compound; space group; system; method; remark; result; measured
w-BN; -; C_N, 1 out of 18; SevenNet-0 (machine-learned potential); -; substitution energy 3.67 eV; -
tetragonal ordered Cs0.5K0.5HF2; I422, tetragonal; -; PBEsol; -; mean electron effective mass 0.52 m_e; -
SnO2; P3121; (0001) surface, 12.8 Å film; PBE; -; electron affinity 5.90 eV; SnO2 (P42/mnm): electron affinity 4.9 eV
monoclinic W2MoSi6; C2/m, monoclinic; (001) slab, slab thickness = 8.9 Å; revPBE; doubtful: it includes the strain energy of another functional's geometry; surface energy 2.58 J/m2; -
monoclinic Ni3Sn2Sb2; C2/m, monoclinic; -; PBEsol; -; density of states within about 0.2 eV of the Fermi level 0.433 states/eV per atom; -
Sr2SbPSe6; -; 2D slab; PBEsol; doubtful: the cell and its end members may not have kept one structure; energy of mixing from SrSbSe3 and SrPSe3 as such sheets 10.72 meV/atom; -
InGa2AlP2As2; Pm; -; PBE; doubtful; "mean electronic relative permittivity 11.68; long-wavelength refractive index (mean over directions) 3.418"; -
W2MoS6; -; 2D slab; PBE; -; ionization energy 5.78 eV; -
monoclinic ordered Sn0.5Ge0.5Se2; P2/m, monoclinic; 2D slab, number of layers: 4; optB86b-vdW; -; density of states within about 0.2 eV of the Fermi level 0.130 states/eV per atom; -
rhombohedral Si7C; R3, rhombohedral; As_C, 1 out of 4; r2SCAN; -; substitution energy -0.83 eV; -
Sn2GeSiO8; Cmm2; neutral O vacancy (site 3 of 4), 24-atom cell; PBE+D3; -; "computed widest gap near the Fermi level 1.192 eV; computed gap between filled and empty levels 1.192 eV"; -
L10 AgAu; -; (110) slab, slab thickness = 10.3 Å; RPBE; -; density of states within about 0.2 eV of the Fermi level 0.241 states/eV per atom; -
monoclinic Hf2ZrSe6; C2/m, monoclinic; 2D slab, 1L; PBE0@PBE; -; ionization energy 6.25 eV; -
Si2GeSn; Pmm2; neutral Ge vacancy, 32-atom cell, from the pure elements; LDA; -; formation energy 2.35 eV; -
hexagonal HfNbC2; P-6m2, hexagonal; (11-20) slab, slab thickness = 4.8 Å; PBEsol; -; surface energy 3.61 J/m2; -
D019 MoCo3; -; (10-10) slab, slab thickness = 8.8 Å; PBE; -; "density of states within about 0.2 eV of the Fermi level 0.918 states/eV per atom; spin polarisation near the Fermi level -40.94 %; largest spin moment on one atom 1.422 μB"; -